Computed values

According to ωB97M-V/SMD//B3LYP-D4 with no outer waters, ligand substitution in water ([Cu(C2H8N2)(H2O)]⁺ + C2H8N2 ⇄ [Cu(C2H8N2)2]⁺ + H2O) (ligand, in any protonation state: ethylenediamine) (remark: this method missed its lab check; the method's mean absolute error on like measurements is 8.1 log units) has a decadic logarithm of the complexation constant at 25 °C of 7.2 and a standard reaction Gibbs energy at 25 °C of -41.2 kJ mol⁻¹.

According to r2SCAN-D4/SMD//B3LYP-D4 with 12 explicit outer waters, the aqueous equilibrium [Fe(CN)4(H2O)2]²⁻ + CN⁻ ⇌ [Fe(CN)5(H2O)]³⁻ + H2O (ligand, in any protonation state: cyanide) (remark: the same calculation in ωB97M-V/SMD missed its lab check; the method's mean absolute error on like measurements is 1.9 log units; a species may have a lower form) has a decadic logarithm of the complexation constant at 25 °C of 10.9.

According to r2SCAN-D4/SMD//B3LYP-D4 with 12 explicit outer waters, the reaction [Cu(H2O)6]²⁺ + NCS⁻ ⇌ [Cu(NCS)(H2O)5]⁺ + H2O in aqueous solution (ligand, in any protonation state: thiocyanate) (remark: the same calculation in ωB97M-V/SMD missed its lab check; the method's mean absolute error on like measurements is 1.9 log units) has a decadic logarithm of the complexation constant at 25 °C of 3.9.

At the DLPNO-CCSD(T)/CBS//B3LYP-D4 plus ωB97M-V/SMD solvation with no outer waters level, the aqueous equilibrium [HfCl4(H2O)2] + Cl⁻ ⇌ [HfCl5(H2O)]⁻ + H2O (remark: the same calculation in ωB97M-V/SMD missed its lab check; the method's mean absolute error on like measurements is 9.5 log units) shows a decadic logarithm of the complexation constant at 25 °C of 7.9.

According to ωB97M-V/C-PCM//B3LYP-D4 with no outer waters, the reaction [Zn(H2O)6]²⁺ + H2PO2⁻ ⇌ [Zn(H2PO2)(H2O)5]⁺ + H2O in aqueous solution (ligand, in any protonation state: hypophosphite) (remark: the same calculation in ωB97M-V/SMD missed its lab check) has a decadic logarithm of the complexation constant at 25 °C of 10.1.

According to ωB97M-V/SMD//B3LYP-D4 with 12 explicit outer waters plus a DLPNO-CCSD(T) correction found without them, the formation of [Zn(CH4N2S)(H2O)5]²⁺ from [Zn(H2O)6]²⁺ and CH4N2S in aqueous solution with release of H2O (ligand, in any protonation state: thiourea) (remark: the same calculation in ωB97M-V/SMD missed its lab check; the method's mean absolute error on like measurements is 2.3 log units; a structure keeps a stray imaginary mode) has a decadic logarithm of the complexation constant at 25 °C of -1.3.

According to ωB97M-V/SMD//B3LYP-D4 with 12 explicit outer waters plus a DLPNO-CCSD(T) correction found without them, [Ga(H2O)6]^3+ + CH2N5^- <=> [Ga(CH3N5)(OH)(H2O)4]^2+ + H2O (aqueous) (ligand, in any protonation state: 5-aminotetrazolate) (remark: the same calculation in ωB97M-V/SMD missed its lab check; the method's mean absolute error on like measurements is 2.3 log units) has a decadic logarithm of the complexation constant at 25 °C of 3.8.

According to PBE0-D3(BJ)/SMD//B3LYP-D4 with no outer waters, the reaction of [Ru(H2O)6]³⁺ with C2H4N4 in water to yield [Ru(C2H4N4)(H2O)5]³⁺ and H2O (ligand, in any protonation state: 3-amino-1,2,4-triazole) (remark: the same calculation in ωB97M-V/SMD missed its lab check; the method's mean absolute error on like measurements is 8.8 log units) has a decadic logarithm of the complexation constant at 25 °C of 13.4.

At the ωB97M-V/C-PCM//B3LYP-D4 with no outer waters level, the aqueous equilibrium [In(H2O)6]³⁺ + C2F3O2⁻ ⇌ [In(C2F3O2)(H2O)5]²⁺ + H2O (ligand, in any protonation state: trifluoroacetate) (remark: the same calculation in ωB97M-V/SMD missed its lab check) shows a decadic logarithm of the complexation constant at 25 °C of 11.2.

At the ωB97M-V/SMD//B3LYP-D4 with no outer waters level, [Au(H2O)4]^3+ + C6H4N3^- <=> [Au(C6H5N3)(OH)(H2O)2]^2+ + H2O (aqueous) (ligand, in any protonation state: benzotriazole) (remark: this method missed its lab check; the method's mean absolute error on like measurements is 8.1 log units) shows a decadic logarithm of the complexation constant at 25 °C of 42.3 and a standard reaction Gibbs energy at 25 °C of -241.3 kJ mol⁻¹.

At the LC-ωPBE-D3(BJ)/SMD//B3LYP-D4 with no outer waters level, [In(H2O)6]^3+ + C7H5O2^- <=> [In(C7H5O2)(H2O)5]^2+ + H2O (aqueous) (ligand, in any protonation state: benzoate) (remark: the same calculation in ωB97M-V/SMD missed its lab check; the method's mean absolute error on like measurements is 8.8 log units) shows a decadic logarithm of the complexation constant at 25 °C of 12.0.

At the LC-ωPBE-D3(BJ)/SMD//B3LYP-D4 with no outer waters level, the reaction of [Ru(H2O)6]³⁺ with C6H5N3 in water to yield [Ru(C6H5N3)(H2O)5]³⁺ and H2O (ligand, in any protonation state: benzotriazole) (remark: the same calculation in ωB97M-V/SMD missed its lab check; the method's mean absolute error on like measurements is 8.8 log units) shows a decadic logarithm of the complexation constant at 25 °C of 7.9.

At the ωB97M-V/SMD//B3LYP-D4 with no outer waters level, the equilibrium [VF5(H2O)](aq) + F⁻(aq) ⇌ [VF6]⁻(aq) + H2O (remark: this method missed its lab check; the method's mean absolute error on like measurements is 8.1 log units) shows a decadic logarithm of the complexation constant at 25 °C of 23.6 and a standard reaction Gibbs energy at 25 °C of -134.9 kJ mol⁻¹.

At the PBE0-D3(BJ)/SMD//B3LYP-D4 with 12 explicit outer waters level, the aqueous equilibrium [Zn(H2O)6]²⁺ + C3H6NO3⁻ ⇌ [Zn(C3H6NO3)(H2O)4]⁺ + 2 H2O (ligand, in any protonation state: L-serinate) (remark: the same calculation in ωB97M-V/SMD missed its lab check; the method's mean absolute error on like measurements is 2.2 log units) shows a decadic logarithm of the complexation constant at 25 °C of 9.3.

At the r2SCAN-D4/SMD//B3LYP-D4 with no outer waters level, the reaction [Ru(H2O)6]²⁺ + C3H3N2⁻ ⇌ [Ru(C3H4N2)(OH)(H2O)4]⁺ + H2O in aqueous solution (ligand, in any protonation state: pyrazole) (remark: the same calculation in ωB97M-V/SMD missed its lab check; the method's mean absolute error on like measurements is 8.8 log units) shows a decadic logarithm of the complexation constant at 25 °C of 22.6.

According to ωB97M-V/SMD//B3LYP-D4 with 12 explicit outer waters plus a DLPNO-CCSD(T) correction found without them, the reaction [Pt(H2O)4]²⁺ + CH2N5⁻ ⇌ [Pt(CH3N5)(OH)(H2O)2]⁺ + H2O in aqueous solution (ligand, in any protonation state: 5-aminotetrazolate) (remark: the same calculation in ωB97M-V/SMD missed its lab check; the method's mean absolute error on like measurements is 2.3 log units) has a decadic logarithm of the complexation constant at 25 °C of 12.4.